Simulation summary

rev-vdW-DF2 run on reaction (Cp)* → cyclo[CCHCHCHCH]* + H* on Si-terminated MnP-type RhSi(011) (axes b < a < c) precovered with 12.6 Si per nm², slab cell with a surface area of 1.58 nm² (remark: this method missed its lab check on clean surfaces' barriers; the surface itself rearranges; the barrier may be too high, as the path starts above the reactants' lowest state; the search may have missed a lower arrangement of the layer) finished: activation barrier from the adsorbed reactant = 1.25 eV, reverse activation barrier from the separately adsorbed products = 1.34 eV
transition-state theory on r2SCAN+rVV10 run on P/NiSi(010) (single adatom, clean surface, Pnma setting with b shortest) (remark: this method missed its lab check on barriers; probably depends on the cell's size; the thin slab distorts; the surface is metastable, as it has a lower form) finished: rate per path of hopping in the easiest direction (25 °C) = 0.0054 s⁻¹, rate per path of hopping in the easiest direction (100 °C) = 5.8 s⁻¹, rate per path of hopping in the easiest direction (250 °C) = 17000 s⁻¹, rate per path of hopping in the easiest direction (400 °C) = 1.4e+06 s⁻¹
HSE06-D3(BJ)//r2SCAN+rVV10 with a ωB97M-V cluster correction run on β-Si3N4(10-10) (NH2: 4.5 nm⁻², NH: 4.5 nm⁻²), etch step (*N)3Si(NH2) + HF(g) + H2O(g) → (*N)3SiF + H2O(g) + NH3(g) (HF replacing NH2, with H2O as the proton's relay), A_cell = 1.32 nm² (remark: not checked against measurements; a proton is already shared or passed in the adsorbed state) finished: co-adsorption energy of both molecules before reaction (negative if bound) = -1.63 eV
RPBE//rev-vdW-DF2 run on CH3C(O)2CHC(CH3)O* → CH3C(O)2CHC(CH2)O* + H* on Ir(100) (remark: not checked against measurements) finished: reaction energy (each species adsorbed separately) = -0.60 eV
ωB97M-V/SMD//B3LYP-D4 run on second transition state in the aqueous cleavage of the Si-H bond of SiH(GeH3)(OH)-H (a cluster model of SiGe) by OH⁻, 3 further explicit waters, etchant at 1 mol/L, associative path; at this point: Si-H breaks finished: Si-H Wiberg bond order (bond to the leaving group) = 0.18, intrinsic atomic orbital charge on the central Si = 1.20 e, intrinsic atomic orbital charge on the leaving H = -0.44 e
HSE06 ΔSCF run on Al2O3/Si(001), O atom (bonded to 2 Si at 1.65 to 1.67 Å with an angle of 146°; 2.0 Å from the defect's centre; 0.1 Å into the Si from the interface) at a Si dangling bond (backed by two Si and one O) with added F (charge 0; 0.2 Å into the Si from the interface) in a stack (remark: atoms' shifts narrowly missed their lab check; one small model of the interface; includes this model's interface dipole) finished: core-level O 1s binding-energy shift (relative to the mean line inside the amorphous Al2O3 without the defect) = -0.22 eV
DFT-r2SCAN run on a-InGaZnO4 obtained at a quenching rate of 270 K ps⁻¹, Zn atom (bonded to 5 O; 2.90 Å from the defect) at interstitial H (charge +1; as a hydroxyl; nearest metals Zn at 2.6 Å, In at 2.6 Å, In at 2.7 Å, Zn at 2.9 Å and Ga at 3.2 Å) (remark: not checked against measurements; a learned potential made the glass; includes a lasting rearrangement of the glass; without the cell's charged background, about 0.2 eV higher per unit of positive charge; with the core hole its sign may differ) finished: initial-state Zn 1s binding-energy shift (relative to its element's mean in the defect-free film) = -0.03 eV, initial-state Zn 1s binding-energy shift (relative to the same atom without the defect) = 0.10 eV
rev-vdW-DF2//r2SCAN+rVV10 run on α-AlF3(01-12) with one added AlF3 unit, ligand transfer F* + Al(CH3)3 → CH3* + AlF(CH3)2, which hands CH3 to the added Al atom (originally bonded to 5 F; already with 2 CH3 in place of as many F), 1.92 nm² cell (remark: r2SCAN+rVV10 missed its lab check on barriers; a lower path may exist; other bonds change too; the saddle may be that of another motion) finished: activation barrier (from the adsorbed state) = 1.76 eV, transition-state energy (relative to the separated reactants) = 0.08 eV, reverse barrier (from the adsorbed products) = 0.99 eV
DFT-HSE06 run on interstitial H near the interface of pseudomorphic In0.5Ga0.5As on InP(001), 3.4 Å into the InP from interface 1, bonded to 1 P at charge +1, bonded to 1 In at charge -1 (remark: one site in one model; its depth differs with its charge; this method missed its lab check) finished: effective correlation energy U (charge 0) = -0.60 eV
r2SCAN+rVV10 run on hydroxylated hexagonal La2O3(0001), with 10.0 OH per nm², surface O atom (bonded to 2 La, and to Zr of the adsorbate; 0.3 Å below the adsorbate-free surface's top heavy atom) beside the adsorbed product of the step O-H* + Zr(NMe2)4 → O-Zr(NMe2)3* + HNMe2, coverage 0.83 per nm² (remark: one of several forms of this termination; the surface is metastable, as it has a lower form; the product may have lower forms) finished: shortest bond length O-La = 2.38 Å, longest bond length O-La = 2.41 Å, bond length O-Zr (to the adsorbate) = 2.00 Å
DFT-HSE06 run on wurtzite AlN in P63mc, Ga on Al's site next to a vacancy of N, charge 0, spin 1/2, about C1 symmetry, nucleus: N with 4 Al at 1.87 to 1.89 Å, 4.44 Å from the atom with the most spin finished: isotropic ¹⁴N hyperfine coupling a = 17.5 MHz, axial ¹⁴N hyperfine coupling b (A∥ = a + 2b) = 1.83 MHz, quadrupole coupling eQVzz/h of ¹⁴N = 0.15 MHz, field-gradient asymmetry η = 0.22, net spin on the atom (in its Voronoi cell) = 0.041 electrons, net s spin on the atom (in its PAW sphere) = 0.006 electrons
PBE0-D3(BJ) on r2SCAN+rVV10 geometries run on amorphous Hf2Si2O5N2, reaction Hf-O + NH3 → Hf-NH2 + H-O of one molecule with one Hf-O bond, lowest found in a search over such bonds (remark: the same calculation in r2SCAN+rVV10 missed its lab check on reaction energies; a learned potential made the glass; the search is unsure in glasses with a metal; the attacked bond doesn't fully break) finished: reaction energy (from the free gas and the empty glass, negative if favourable) = -1.55 eV
RPBE//rev-vdW-DF2 run on Cu(P(CH3)3)Cp adsorbed on Al-terminated θ-CuAl2(001) precovered with 6.0 C2H5 per nm², slab cell with a surface area of 1.83 nm² (remark: the same calculation in rev-vdW-DF2 missed its lab check on clean surfaces; the search may have missed a lower arrangement of the layer) finished: formation energy (against Cu(P(CH3)3)Cp(g)) = 0.30 eV
DFT-HSE06 run on α-quartz SiO2 in P3221, Al on Si's site next to interstitial F, net spin 1 μB at charge +1 and 0 μB at charge 0 (remark: the same atoms are lower as another defect; from an extrapolated curve; such values missed their lab check) finished: relaxation energy (charge +1, from the geometry of charge 0) = 0.84 eV, Huang Rhys factor (charge +1, from the geometry of charge 0) = 21
r2SCAN molecular dynamics run on GaN(0001) carrying 3 Cl per 4 outermost Ga, one impact of a neutral 25 eV Ar atom, normal incidence, impact parameters 1.42 Å to Cl (1.8 Å above the surface) and 0.16 Å to Ga (0.1 Å below), slab at 0 K, depth measured from the topmost host atom, positive inward (remark: one trajectory, not a mean) finished: gain in potential energy (at 1.2 fs) = -0.02 eV, gain in potential energy (at 7.1 fs) = 0.07 eV, gain in potential energy (at 13 fs) = 0.83 eV, gain in potential energy (at 19.2 fs) = 3.86 eV, gain in potential energy (at 26.1 fs) = 7.24 eV, gain in potential energy (at 34 fs) = 6.02 eV
r2SCAN+rVV10 run on silicon (100) surface (2×1) whose dimers each carry one hydrogen atom and one NH2 group, with all the groups on the same side of the row, Si atom (bonded to 3 Cl and Si) of intact adsorbed Si2Cl6, 0.85 nm⁻² coverage finished: shortest bond length Si-Cl = 2.04 Å, longest bond length Si-Cl = 2.07 Å, bond length Si-Si = 2.36 Å, height above the adsorbate-free surface's top heavy atom = 3.4 Å
ωB97M-V/SMD//B3LYP-D4 run on aqueous cleavage of the Si-H bond of Si-H at a corner of a ten-atom cage cut from silicon and capped with H, as on a (111) face (a cluster model of silicon) by HF with H3O⁺, 3 additional explicit water molecules, 1 M preassociated etchant, direct pathway without adduct formation (remark: this method missed its lab check) finished: Gibbs energy of the reactant complex relative to the separated reactants (25 °C) = 32.0 kJ/mol, Gibbs energy of the transition state relative to the separated reactants (Si-F forms, Si-H breaks and H transfer, 25 °C) = 143.0 kJ/mol, Gibbs energy of the product complex relative to the separated reactants (25 °C) = -34.1 kJ/mol
r2SCAN+rVV10 run on AlN:Mg (layered hexagonal, planarity enforced, Mg = 12.5% of cations, compensating V_N = 4.17% of N sites), fully relaxed Al42Mg6N46 supercell, one special quasi-random structure (remark: not checked against measurements) finished: lattice constant a = 3.333 Å, lattice constant c = 4.151 Å
r2SCAN with HSE06 band edges run on cubic strontium titanate, Re(Sr) defect (remark: spin-orbit coupling matters here, and is left out; less sure for a partly filled d or f shell; an unsure finite-size correction; the host's gap is unsure) finished: transition level above valence band (+5/+4) = 1.45 eV, transition level below conduction band (+5/+4) = 1.88 eV
DFT-r2SCAN run on amorphous In-Ga oxide (In:Ga = 1:1), O atom (bonded to 2 In and 2 Ga; to 2 In and 1 Ga without the defect; 2.83 Å from the defect) at an O vacancy with one H 2.4 Å away (charge -1; as H on metal; the missing O was bonded to 1 In and 2 Ga; the metals nearest to the vacant site are Ga at 1.3 Å, In at 1.9 Å, Ga at 2.2 Å, Ga at 3.6 Å and In at 3.6 Å) (remark: such values missed their lab check; a learned potential made the glass; metals trap two of the electrons, and in HSE06 such forms are almost never as stable as charge +1) finished: quadrupole coupling C_Q of ¹⁷O = 4.29 MHz, field-gradient asymmetry η = 0.34
LDA on r2SCAN+rVV10 geometries run on a shorted capacitor of polar (Pca21) Hf0.5Zr0.5O2 (001) between Mo(110) electrodes, 8 cation planes thick, ordered alloy, bcc Mo strained to fit the film, abrupt single-domain model, polarization counted from cubic fluorite, with W in place of the metal of the electrode's first plane at its top interface, polarized toward the top interface (remark: not checked against measurements) finished: out-of-plane electric field in the film (negative if it opposes the polarization) = 2.3 MV/cm
ωB97M-V/SMD//B3LYP-D4 run on F⁻-mediated scission of the Si-Si σ bond in SiH3-SiH3 in water (cluster model of silicon), microsolvated with 1 extra H2O, 1 mol·L⁻¹ etchant, associative (via adduct) (remark: this method missed its lab check; in ωB97M-V/SMD it lies below a neighboring minimum, so is no barrier from that side; with so few waters the separated reactants lie too high, so the etchant seems too reactive) finished: Gibbs energy of the first transition state relative to the separated reactants (Si-F forms, 25 °C) = 18.8 kJ/mol
transition-state theory with Eckart tunneling on PBE0-D3(BJ)//ωB97X-D3(BJ) run on the gas-phase ligand exchange Co(CH2CHCH2)(CO)3 + SiCl4 → CoCl(CO)3 + SiCl3CH2CHCH2 (remark: not checked against measurements; needs a change of spin, so may be far slower; another path, which needs no crossing of spins, may set the rate) finished: log10 of the rate constant in cm³ molecule⁻¹ s⁻¹ (100 °C, triplet path, high-pressure limit) = -32.5, log10 of the rate constant in cm³ molecule⁻¹ s⁻¹ (200 °C, triplet path, high-pressure limit) = -28.4, log10 of the rate constant in cm³ molecule⁻¹ s⁻¹ (300 °C, triplet path, high-pressure limit) = -25.8, log10 of the rate constant in cm³ molecule⁻¹ s⁻¹ (400 °C, triplet path, high-pressure limit) = -23.9
LDA on r2SCAN+rVV10 geometries run on Pca2_1 Hf0.5Zr0.5O2(001) ferroelectric capacitor with RuAl(110) top and bottom electrodes in short circuit, 8 cation planes thick, ordered alloy, CsCl-type RuAl strained to fit the film, abrupt single-domain model, polarization counted from cubic fluorite, with 1/2 O removed and 1/2 N added for each outermost cation at its top interface, polarized toward the top interface (remark: not checked against measurements; includes any change in the interface's reconstruction) finished: energy change from the stoichiometric interface (relative to O2 and N2 at 0 K, uncorrected) = 2.36 eV per O replaced